Relaxed structures from a DFT study of the etch step (*Ge)(*GeH)2Ge• + CH3Cl(g) → (*Ge)(*GeH)2GeCl + CH3(g) (the dangling bond taking Cl from CH3Cl) on Ge(110), with one H on each top Ge atom

They can include metastable forms, forms that only their symmetry keeps from distorting, and reference structures, such as a clean host or a free molecule. Many lattices were held, and may come from another functional. Learned potentials proposed many of the starting structures, and made any amorphous part.

A slab (1 C, 1 Cl, 60 Ge and 26 H atoms, net moment 1 μB), relaxed in r2SCAN+rVV10 with the first 24 atoms held:
88
Lattice="11.9997 0 0 0 11.3135 0 0 0 27.5" pbc="T T F"
H 2 0.518 6
H 6 0.518 6
H 10 0.518 6
H 0 3.724 6
H 4 3.724 6
H 8 3.724 6
H 2 6.175 6
H 6 6.175 6
H 10 6.175 6
H 0 9.381 6
H 4 9.381 6
H 8 9.381 6
Ge 2 1.414 7.253
Ge 6 1.414 7.253
Ge 10 1.414 7.253
Ge 0 2.828 7.253
Ge 4 2.828 7.253
Ge 8 2.828 7.253
Ge 2 7.071 7.253
Ge 6 7.071 7.253
Ge 10 7.071 7.253
Ge 0 8.485 7.253
Ge 4 8.485 7.253
Ge 8 8.485 7.253
Ge 2.002 0.002 9.238
Ge 6 0 9.236
Ge 9.998 0.002 9.238
Ge 3.999 4.245 9.237
Ge 7.998 4.245 9.237
Ge 11.998 4.245 9.236
Ge 1.998 5.659 9.239
Ge 5.999 5.658 9.24
Ge 9.998 5.659 9.239
Ge 0 9.905 9.234
Ge 4.001 9.901 9.235
Ge 7.998 9.901 9.235
Ge 2.001 1.413 11.236
Ge 6 1.41 11.236
Ge 9.999 1.412 11.236
Ge 0 2.829 11.23
Ge 4.003 2.829 11.235
Ge 7.997 2.829 11.235
Ge 2 7.073 11.234
Ge 6 7.069 11.238
Ge 10 7.074 11.234
Ge 0 8.493 11.23
Ge 4.001 8.49 11.232
Ge 7.999 8.491 11.234
Ge 2.002 0.002 13.234
Ge 9.998 0.001 13.234
Ge 0.001 4.241 13.229
Ge 4.001 4.239 13.232
Ge 8 4.239 13.233
Ge 1.998 5.657 13.23
Ge 6 5.653 13.238
Ge 10.004 5.658 13.23
Ge 0.001 9.901 13.231
Ge 4.002 9.9 13.233
Ge 7.998 9.9 13.235
Ge 6 0.008 13.257
Ge 2.001 1.428 15.213
Ge 10.001 1.428 15.212
Ge 0.001 2.814 15.206
Ge 4.007 2.805 15.22
Ge 7.994 2.804 15.22
Ge 1.999 7.082 15.208
Ge 6.001 7.09 15.213
Ge 10.002 7.082 15.208
Ge 0.001 8.471 15.209
Ge 3.995 8.473 15.212
Ge 8.007 8.474 15.214
Ge 6 1.412 15.25
H 1.991 0.522 16.469
H 10.014 0.522 16.468
H 0.001 3.722 16.461
H 3.988 3.726 16.466
H 8.013 3.724 16.467
H 1.995 6.175 16.466
H 6.001 6.181 16.472
H 10.006 6.176 16.465
H 0.002 9.374 16.468
H 3.985 9.382 16.466
H 8.016 9.378 16.471
H 5.826 8.283 18.236
Cl 5.976 10.638 18.393
C 5.896 8.986 19.064
H 6.801 8.805 19.641
H 5.016 8.915 19.698

A slab (1 C, 1 Cl, 60 Ge and 26 H atoms, net moment 1 μB), relaxed in r2SCAN+rVV10 with the first 24 atoms held:
88
Lattice="11.9997 0 0 0 11.3135 0 0 0 27.5" pbc="T T F"
H 2 0.518 6
H 6 0.518 6
H 10 0.518 6
H 0 3.724 6
H 4 3.724 6
H 8 3.724 6
H 2 6.175 6
H 6 6.175 6
H 10 6.175 6
H 0 9.381 6
H 4 9.381 6
H 8 9.381 6
Ge 2 1.414 7.253
Ge 6 1.414 7.253
Ge 10 1.414 7.253
Ge 0 2.828 7.253
Ge 4 2.828 7.253
Ge 8 2.828 7.253
Ge 2 7.071 7.253
Ge 6 7.071 7.253
Ge 10 7.071 7.253
Ge 0 8.485 7.253
Ge 4 8.485 7.253
Ge 8 8.485 7.253
Ge 2.001 0 9.238
Ge 9.999 0 9.237
Ge -0.001 4.243 9.235
Ge 3.999 4.245 9.235
Ge 7.998 4.245 9.235
Ge 1.998 5.657 9.237
Ge 5.998 5.658 9.239
Ge 10 5.657 9.237
Ge 0 9.903 9.235
Ge 3.998 9.9 9.238
Ge 8.001 9.901 9.235
Ge 6 11.309 9.234
Ge 2.002 1.407 11.237
Ge 6.001 1.409 11.228
Ge 10 1.407 11.236
Ge 0.001 2.822 11.227
Ge 4.001 2.828 11.23
Ge 8.001 2.828 11.229
Ge 1.999 7.07 11.231
Ge 6.001 7.07 11.235
Ge 10.003 7.07 11.231
Ge 0.001 8.49 11.23
Ge 4 8.486 11.235
Ge 8.002 8.486 11.23
Ge 0.001 4.229 13.225
Ge 4.004 4.252 13.22
Ge 8.001 4.252 13.218
Ge 1.994 5.652 13.224
Ge 6.003 5.673 13.243
Ge 10.009 5.655 13.225
Ge 0.001 9.889 13.24
Ge 3.994 9.882 13.249
Ge 8.01 9.879 13.242
Ge 2.001 11.308 13.237
Ge 6.003 11.283 13.213
Ge 10 11.308 13.236
Ge 6.002 1.482 15.131
Ge 1.997 1.419 15.217
Ge 10.003 1.418 15.218
Ge 0 2.809 15.21
Ge 3.977 2.83 15.206
Ge 8.025 2.833 15.205
Ge 2.001 7.063 15.208
Ge 6.008 7.092 15.235
Ge 10.005 7.064 15.212
Ge 0.003 8.452 15.213
Ge 3.992 8.456 15.23
Ge 8.019 8.464 15.232
H 2.004 0.522 16.478
H 9.993 0.521 16.478
H 0.001 3.717 16.465
H 4.019 3.714 16.475
H 7.982 3.721 16.473
H 1.99 6.147 16.458
H 10.017 6.145 16.459
H 5.999 6.156 16.468
H 0.007 9.356 16.471
H 3.942 9.358 16.483
H 8.074 9.388 16.464
Cl 6.007 0.236 16.953
H 5.663 8.668 18.314
C 6.63 8.409 18.721
H 6.916 7.372 18.829
H 7.305 9.195 19.026

A slab (1 C, 1 Cl, 60 Ge and 26 H atoms, net moment 1 μB), relaxed in r2SCAN+rVV10 with the first 24 atoms held:
88
Lattice="11.9997 0 0 0 11.3135 0 0 0 27.5" pbc="T T F"
H 2 0.518 6
H 6 0.518 6
H 10 0.518 6
H 0 3.724 6
H 4 3.724 6
H 8 3.724 6
H 2 6.175 6
H 6 6.175 6
H 10 6.175 6
H 0 9.381 6
H 4 9.381 6
H 8 9.381 6
Ge 2 1.414 7.253
Ge 6 1.414 7.253
Ge 10 1.414 7.253
Ge 0 2.828 7.253
Ge 4 2.828 7.253
Ge 8 2.828 7.253
Ge 2 7.071 7.253
Ge 6 7.071 7.253
Ge 10 7.071 7.253
Ge 0 8.485 7.253
Ge 4 8.485 7.253
Ge 8 8.485 7.253
Ge 2.003 0.003 9.239
Ge 6.001 0 9.236
Ge 9.999 0.003 9.239
Ge 3.998 4.244 9.239
Ge 7.997 4.243 9.239
Ge 11.997 4.244 9.236
Ge 1.997 5.658 9.239
Ge 5.998 5.657 9.24
Ge 9.998 5.657 9.239
Ge 0.001 9.904 9.235
Ge 4.002 9.901 9.235
Ge 8 9.901 9.235
Ge 2.001 1.415 11.238
Ge 6 1.413 11.237
Ge 9.999 1.414 11.238
Ge 0 2.832 11.233
Ge 4.004 2.832 11.242
Ge 7.997 2.832 11.242
Ge 2 7.072 11.234
Ge 6 7.067 11.237
Ge 10.001 7.072 11.234
Ge 0 8.492 11.231
Ge 4.001 8.488 11.23
Ge 7.999 8.487 11.231
Ge 0.001 4.243 13.234
Ge 4.004 4.248 13.238
Ge 7.998 4.248 13.237
Ge 1.998 5.663 13.237
Ge 10.004 5.663 13.237
Ge 0 9.899 13.234
Ge 4.004 9.894 13.23
Ge 7.997 9.893 13.231
Ge 2.004 11.311 13.233
Ge 9.996 11.311 13.234
Ge 6.001 0.001 13.252
Ge 6.001 5.669 13.25
Ge 2.003 1.427 15.21
Ge 6.002 1.407 15.245
Ge 9.999 1.428 15.211
Ge 0.001 2.811 15.209
Ge 4.011 2.802 15.22
Ge 7.993 2.804 15.221
Ge 2 7.087 15.218
Ge 6 7.094 15.237
Ge 10.002 7.088 15.219
Ge 0.001 8.476 15.216
Ge 3.997 8.478 15.217
Ge 8.003 8.477 15.219
H 3.973 9.414 16.45
H 1.995 0.522 16.467
H 10.007 0.522 16.468
H 0.001 3.714 16.467
H 3.993 3.713 16.473
H 8.011 3.717 16.472
H 1.998 6.18 16.473
H 6 6.159 16.469
H 10.005 6.18 16.474
H 0.002 9.385 16.471
H 8.025 9.411 16.454
H 6.117 10.533 17.653
Cl 5.974 8.44 18.749
C 5.877 10.22 18.669
H 4.862 10.516 18.926
H 6.592 10.633 19.376

A slab (1 C, 1 Cl, 60 Ge and 26 H atoms, net moment 1 μB), relaxed in r2SCAN+rVV10 with the first 24 atoms held:
88
Lattice="11.9997 0 0 0 11.3135 0 0 0 27.5" pbc="T T F"
H 2 0.518 6
H 6 0.518 6
H 10 0.518 6
H 0 3.724 6
H 4 3.724 6
H 8 3.724 6
H 2 6.175 6
H 6 6.175 6
H 10 6.175 6
H 0 9.381 6
H 4 9.381 6
H 8 9.381 6
Ge 2 1.414 7.253
Ge 6 1.414 7.253
Ge 10 1.414 7.253
Ge 0 2.828 7.253
Ge 4 2.828 7.253
Ge 8 2.828 7.253
Ge 2 7.071 7.253
Ge 6 7.071 7.253
Ge 10 7.071 7.253
Ge 0 8.485 7.253
Ge 4 8.485 7.253
Ge 8 8.485 7.253
Ge 2.001 0.002 9.238
Ge 6.001 0 9.236
Ge 9.999 0.003 9.238
Ge 3.999 4.245 9.236
Ge 7.999 4.245 9.238
Ge 11.998 4.245 9.235
Ge 1.998 5.658 9.238
Ge 5.999 5.657 9.24
Ge 9.999 5.658 9.239
Ge 0 9.904 9.236
Ge 4.001 9.901 9.235
Ge 8 9.901 9.235
Ge 1.999 1.414 11.236
Ge 6.002 1.417 11.233
Ge 10 1.414 11.236
Ge -0.001 2.833 11.231
Ge 4 2.831 11.235
Ge 8.001 2.834 11.24
Ge 1.998 7.073 11.233
Ge 6.001 7.068 11.239
Ge 9.999 7.071 11.236
Ge 4.001 8.487 11.23
Ge 8 8.489 11.231
Ge 11.998 8.492 11.233
Ge 2.001 0.001 13.233
Ge 6 0.007 13.247
Ge 9.999 0.005 13.236
Ge -0.001 4.24 13.233
Ge 4 4.245 13.232
Ge 8.001 4.235 13.246
Ge 1.994 5.66 13.232
Ge 6.004 5.655 13.243
Ge 10.001 5.659 13.236
Ge 4.003 9.901 13.224
Ge 7.998 9.901 13.227
Ge 11.998 9.901 13.235
Ge 2.001 1.43 15.211
Ge 5.997 1.396 15.248
Ge 9.999 1.425 15.22
Ge 4.012 2.801 15.215
Ge 7.985 2.792 15.232
Ge 11.997 2.813 15.21
Ge 1.995 7.084 15.212
Ge 6.002 7.091 15.218
Ge 10.001 7.085 15.216
Ge 3.994 8.47 15.2
Ge 8.005 8.478 15.208
Ge 11.998 8.475 15.215
H 1.995 0.523 16.468
H 10.024 0.512 16.468
H 0.002 3.72 16.467
H 4 3.715 16.467
H 7.994 3.709 16.48
H 2.001 6.179 16.47
H 6 6.19 16.479
H 9.999 6.181 16.473
H 0.002 9.38 16.473
H 3.981 9.387 16.453
H 8.018 9.398 16.456
H 6.014 10.095 17.725
H 5.18 0.216 18.384
Cl 7.534 0.417 18.495
C 5.996 10.826 18.531
H 5.914 10.333 19.497

A slab (1 C, 1 Cl, 60 Ge and 26 H atoms, net moment 1 μB), relaxed in r2SCAN+rVV10 with the first 24 atoms held:
88
Lattice="11.9997 0 0 0 11.3135 0 0 0 27.5" pbc="T T F"
H 2 0.518 6
H 6 0.518 6
H 10 0.518 6
H 0 3.724 6
H 4 3.724 6
H 8 3.724 6
H 2 6.175 6
H 6 6.175 6
H 10 6.175 6
H 0 9.381 6
H 4 9.381 6
H 8 9.381 6
Ge 2 1.414 7.253
Ge 6 1.414 7.253
Ge 10 1.414 7.253
Ge 0 2.828 7.253
Ge 4 2.828 7.253
Ge 8 2.828 7.253
Ge 2 7.071 7.253
Ge 6 7.071 7.253
Ge 10 7.071 7.253
Ge 0 8.485 7.253
Ge 4 8.485 7.253
Ge 8 8.485 7.253
Ge 2.001 0.003 9.239
Ge 6.001 -0.001 9.233
Ge 9.999 0.003 9.239
Ge 3.997 4.245 9.237
Ge 7.999 4.244 9.238
Ge 11.997 4.245 9.236
Ge 1.997 5.659 9.239
Ge 5.998 5.657 9.24
Ge 9.999 5.659 9.239
Ge 0.001 9.904 9.235
Ge 4 9.901 9.235
Ge 8.001 9.901 9.234
Ge 1.999 1.415 11.238
Ge 5.999 1.417 11.227
Ge 10 1.414 11.237
Ge -0.001 2.834 11.234
Ge 4 2.832 11.238
Ge 7.999 2.832 11.239
Ge 1.998 7.073 11.234
Ge 6 7.069 11.238
Ge 10.002 7.074 11.235
Ge 0 8.495 11.234
Ge 4 8.489 11.231
Ge 8 8.489 11.232
Ge 2.003 0.005 13.238
Ge 6 0.013 13.246
Ge 9.998 0.005 13.238
Ge 0 4.243 13.237
Ge 3.999 4.242 13.237
Ge 8.002 4.242 13.237
Ge 1.997 5.662 13.234
Ge 6 5.653 13.239
Ge 10.004 5.665 13.237
Ge 0.001 9.904 13.236
Ge 4.005 9.905 13.226
Ge 7.996 9.905 13.228
Ge 2.007 1.435 15.217
Ge 6.001 1.419 15.24
Ge 9.997 1.433 15.216
Ge 0.002 2.813 15.215
Ge 4.013 2.811 15.227
Ge 7.992 2.81 15.227
Ge 1.999 7.087 15.214
Ge 6 7.086 15.214
Ge 10.001 7.091 15.218
Ge 0.002 8.478 15.218
Ge 3.999 8.474 15.201
Ge 7.999 8.477 15.206
H 1.999 0.525 16.471
H 10.006 0.523 16.47
H 0.001 3.721 16.47
H 3.994 3.734 16.47
H 8.01 3.729 16.473
H 2.005 6.184 16.473
H 5.999 6.183 16.474
H 9.999 6.186 16.476
H 0.005 9.383 16.475
H 4.001 9.388 16.455
H 7.991 9.392 16.46
H 6.086 10.767 17.722
H 4.522 10.821 18.586
C 5.579 11.074 18.636
Cl 5.727 1.533 18.783
H 6.044 10.62 19.508

A slab (1 C, 1 Cl, 60 Ge and 26 H atoms, net moment 1 μB), relaxed in r2SCAN+rVV10 with the first 24 atoms held:
88
Lattice="11.9997 0 0 0 11.3135 0 0 0 27.5" pbc="T T F"
H 2 0.518 6
H 6 0.518 6
H 10 0.518 6
H 0 3.724 6
H 4 3.724 6
H 8 3.724 6
H 2 6.175 6
H 6 6.175 6
H 10 6.175 6
H 0 9.381 6
H 4 9.381 6
H 8 9.381 6
Ge 2 1.414 7.253
Ge 6 1.414 7.253
Ge 10 1.414 7.253
Ge 0 2.828 7.253
Ge 4 2.828 7.253
Ge 8 2.828 7.253
Ge 2 7.071 7.253
Ge 6 7.071 7.253
Ge 10 7.071 7.253
Ge 0 8.485 7.253
Ge 4 8.485 7.253
Ge 8 8.485 7.253
Ge 2.001 0.002 9.239
Ge 6.001 -0.001 9.237
Ge 10 0.002 9.238
Ge 3.997 4.245 9.235
Ge 7.997 4.245 9.237
Ge 11.998 4.245 9.236
Ge 1.997 5.659 9.239
Ge 5.997 5.657 9.239
Ge 9.998 5.657 9.239
Ge 0 9.902 9.237
Ge 4.001 9.901 9.235
Ge 8 9.901 9.235
Ge 1.998 1.413 11.236
Ge 6 1.417 11.234
Ge 10 1.413 11.235
Ge -0.001 2.833 11.233
Ge 3.998 2.831 11.233
Ge 8 2.832 11.237
Ge 2 7.072 11.235
Ge 6 7.068 11.236
Ge 9.997 7.07 11.236
Ge 4 8.489 11.232
Ge 7.998 8.489 11.23
Ge 11.998 8.488 11.234
Ge 2.001 0 13.235
Ge 5.998 0.007 13.25
Ge 9.998 0.002 13.233
Ge 0 4.244 13.234
Ge 3.999 4.245 13.23
Ge 8 4.236 13.242
Ge 1.997 5.664 13.238
Ge 6.001 5.655 13.239
Ge 10.001 5.659 13.238
Ge 4.002 9.899 13.232
Ge 7.996 9.901 13.226
Ge 11.998 9.899 13.234
Ge 1.999 1.429 15.213
Ge 5.994 1.408 15.245
Ge 10 1.427 15.213
Ge 4.006 2.807 15.218
Ge 7.988 2.797 15.232
Ge 11.998 2.815 15.21
Ge 2.001 7.09 15.22
Ge 5.998 7.086 15.216
Ge 9.997 7.087 15.217
Ge 4.001 8.477 15.215
Ge 7.997 8.474 15.204
Ge 11.998 8.475 15.216
H 7.984 9.395 16.45
H 1.993 0.525 16.471
H 10.031 0.507 16.459
H 3.994 3.724 16.467
H 8.002 3.716 16.479
H 11.997 3.718 16.47
H 1.999 6.183 16.477
H 6.003 6.182 16.474
H 9.997 6.182 16.476
H 4.009 9.392 16.466
H 11.994 9.383 16.473
Cl 7.507 0.351 18.366
H 9.151 9.972 18.472
H 9.746 0.219 19.112
C 8.912 10.835 19.092
H 8.642 10.523 20.098
